With r2SCAN, we obtain for the Si_{C}–C_{i} center in cubic carbon (C) in Fd-3m, cubic (in its lowest form at each charge) a lowest principal value of the elastic dipole (positive if it expands the crystal) (charge 0) of 36.4 eV, a middle principal value of the elastic dipole (positive if it expands the crystal) (charge 0) of 41.7 eV and a highest principal value of the elastic dipole (positive if it expands the crystal) (charge 0) of 87.3 eV.
With r2SCAN, we obtain for the Mg_{Al}–Si_{Al} center in alpha-alumina (in its lowest form at each charge) (remark: not checked against measurements) a lowest principal value of the elastic dipole (positive if it expands the crystal) (charge 0) of 1.4 eV, a middle principal value of the elastic dipole (positive if it expands the crystal) (charge 0) of 1.4 eV and a highest principal value of the elastic dipole (positive if it expands the crystal) (charge 0) of 1.5 eV.
Calculations on the N_{O}–N_{O} center in rhombohedral perovskite lanthanum aluminate (in its lowest form at each charge) with HSE06 (remark: rough, as the host's stress is far from linear; depends on the cell's size; not checked against measurements) yield a lowest principal value of the elastic dipole (positive if it expands the crystal) (charge +4, Fermi level at the valence band top) of 17.7 eV, a middle principal value of the elastic dipole (positive if it expands the crystal) (charge +4, Fermi level at the valence band top) of 23.8 eV and a highest principal value of the elastic dipole (positive if it expands the crystal) (charge +4, Fermi level at the valence band top) of 33.7 eV.
Calculations on the Cl_{C}–P_{Si} center in 4H-silicon carbide (in its lowest form at each charge) with DD-r2SCAN (remark: not checked against measurements) yield a lowest principal value of the elastic dipole (positive if it expands the crystal) (charge 0) of 12.6 eV, a middle principal value of the elastic dipole (positive if it expands the crystal) (charge 0) of 18.1 eV and a highest principal value of the elastic dipole (positive if it expands the crystal) (charge 0) of 23.3 eV.
Calculations on the Ca_{Zr}–Ta_{Zr} center in monoclinic zirconia (in its lowest form at each charge) with r2SCAN (remark: not checked against measurements) yield a lowest principal value of the elastic dipole (positive if it expands the crystal) (charge -1, Fermi level at the valence band top) of 1.6 eV, a middle principal value of the elastic dipole (positive if it expands the crystal) (charge -1, Fermi level at the valence band top) of 2.8 eV and a highest principal value of the elastic dipole (positive if it expands the crystal) (charge -1, Fermi level at the valence band top) of 7.7 eV.
With DD-r2SCAN, we obtain for the Sc_{Hf}–H_{i} center in polar orthorhombic hafnium oxide in Pca21, orthorhombic (in its lowest form at each charge) (remark: not checked against measurements) a lowest principal value of the elastic dipole (positive if it expands the crystal) (charge 0) of -0.5 eV, a middle principal value of the elastic dipole (positive if it expands the crystal) (charge 0) of 2.6 eV and a highest principal value of the elastic dipole (positive if it expands the crystal) (charge 0) of 4.9 eV.
With DD-r2SCAN, we obtain for the Mg_{Al}–Ti_{Al} center in aluminum nitride (AlN) (in its lowest form at each charge) (remark: not checked against measurements) a lowest principal value of the elastic dipole (positive if it expands the crystal) (charge -1, Fermi level at the valence band top) of 2.1 eV, a middle principal value of the elastic dipole (positive if it expands the crystal) (charge -1, Fermi level at the valence band top) of 19.7 eV and a highest principal value of the elastic dipole (positive if it expands the crystal) (charge -1, Fermi level at the valence band top) of 20.6 eV.
Calculations on the B_{Ga}–Cd_{Ga} center in gallium nitride (GaN) (in its lowest form at each charge) with r2SCAN (remark: not checked against measurements) yield a lowest principal value of the elastic dipole (positive if it expands the crystal) (charge -1, Fermi level at the valence band top) of -8.5 eV, a middle principal value of the elastic dipole (positive if it expands the crystal) (charge -1, Fermi level at the valence band top) of -4.8 eV and a highest principal value of the elastic dipole (positive if it expands the crystal) (charge -1, Fermi level at the valence band top) of -4.6 eV.
With DD-r2SCAN, we obtain for Rh on Ga's site in zinc-blende GaP in F-43m (in its lowest form at each charge) (remark: not checked against measurements) a lowest principal value of the elastic dipole (positive if it expands the crystal) (charge +1, Fermi level at the valence band top) of -4.3 eV, a middle principal value of the elastic dipole (positive if it expands the crystal) (charge +1, Fermi level at the valence band top) of -3.9 eV and a highest principal value of the elastic dipole (positive if it expands the crystal) (charge +1, Fermi level at the valence band top) of 2.7 eV.
With HSE06, we obtain for Mg on Hf's site next to Ta on Hf's site in HfZrO4 in Pc (an ordered alloy, in its lowest form at each charge) (remark: not checked against measurements) a lowest principal value of the elastic dipole (positive if it expands the crystal) (charge -1, Fermi level at the valence band top) of -5.6 eV, a middle principal value of the elastic dipole (positive if it expands the crystal) (charge -1, Fermi level at the valence band top) of -1.3 eV and a highest principal value of the elastic dipole (positive if it expands the crystal) (charge -1, Fermi level at the valence band top) of -0.1 eV.
With DD-r2SCAN, we obtain for Sb on Si's site next to Se on Si's site in diamond cubic Si in Fd-3m (in its lowest form at each charge) a lowest principal value of the elastic dipole (positive if it expands the crystal) (charge +1, Fermi level at the valence band top) of 6.4 eV, a middle principal value of the elastic dipole (positive if it expands the crystal) (charge +1, Fermi level at the valence band top) of 6.4 eV and a highest principal value of the elastic dipole (positive if it expands the crystal) (charge +1, Fermi level at the valence band top) of 17.2 eV.
Calculations on F on O's site next to F on O's site in wurtzite BeO in P63mc (in its lowest form at each charge) with DD-r2SCAN (remark: not checked against measurements) yield a lowest principal value of the elastic dipole (positive if it expands the crystal) (charge 0) of 3.5 eV, a middle principal value of the elastic dipole (positive if it expands the crystal) (charge 0) of 14.5 eV and a highest principal value of the elastic dipole (positive if it expands the crystal) (charge 0) of 19.8 eV.
With r2SCAN, we obtain for Cu on Zn's site next to N on O's site in wurtzite ZnO in P63mc (in its lowest form at each charge) (remark: not checked against measurements) a lowest principal value of the elastic dipole (positive if it expands the crystal) (charge 0) of -2.2 eV, a middle principal value of the elastic dipole (positive if it expands the crystal) (charge 0) of -1.3 eV and a highest principal value of the elastic dipole (positive if it expands the crystal) (charge 0) of 1.0 eV.
With r2SCAN, we obtain for the Ge_{Y}–H_{i} center in C-type yttrium oxide (in its lowest form at each charge) (remark: not checked against measurements) a lowest principal value of the elastic dipole (positive if it expands the crystal) (charge +2, Fermi level at the valence band top) of -8.4 eV, a middle principal value of the elastic dipole (positive if it expands the crystal) (charge +2, Fermi level at the valence band top) of -7.3 eV and a highest principal value of the elastic dipole (positive if it expands the crystal) (charge +2, Fermi level at the valence band top) of -3.3 eV.
With r2SCAN, we obtain for a Fe_{i} center in beta-silicon nitride (in its lowest form at each charge) (remark: the supercell may bias an open shell's anisotropy; not checked against measurements) a lowest principal value of the elastic dipole (positive if it expands the crystal) (charge +1, Fermi level at the valence band top) of 2.3 eV, a middle principal value of the elastic dipole (positive if it expands the crystal) (charge +1, Fermi level at the valence band top) of 2.3 eV and a highest principal value of the elastic dipole (positive if it expands the crystal) (charge +1, Fermi level at the valence band top) of 4.1 eV.
With HSE06, we obtain for Si on Al's site next to Te on As's site in zinc-blende AlAs in F-43m (in its lowest form at each charge) (remark: the pair may not be bound; not checked against measurements) a lowest principal value of the elastic dipole (positive if it expands the crystal) (charge +2, Fermi level at the valence band top) of 3.7 eV, a middle principal value of the elastic dipole (positive if it expands the crystal) (charge +2, Fermi level at the valence band top) of 3.7 eV and a highest principal value of the elastic dipole (positive if it expands the crystal) (charge +2, Fermi level at the valence band top) of 4.6 eV.